Simulation summary

[r2SCAN+rVV10] ordered ZnSe0.2S0.8 (#156): net moment = 0.0 μB/atom
[r2SCAN+U] ScMoO2 (#15): bulk modulus = 141 GPa
[HSE06] Lu3HgN (Pm-3m): calculated band gap = 0.0 eV
[r2SCAN] Hf5Ge3 (#193): density = 12.15 g/cm³, energy above competing phases = 8 meV/atom, cohesive energy = 6.17 eV/atom, states at Fermi level = 0.37 per eV per atom
[r2SCAN+rVV10] PbI2Cl2 (#15): energy of formation = -0.6 eV/atom
[r2SCAN+rVV10] trifluorochlorosilane (SiClF3) (#36), (010) face: surface energy = 0.1 J/m2
[HSE06] Ca4Al2Si2O11 (#5): calculated band gap = 6.6 eV
[r2SCAN] Al9Si2O16(BO3) (#8): volume = 11 Å³/atom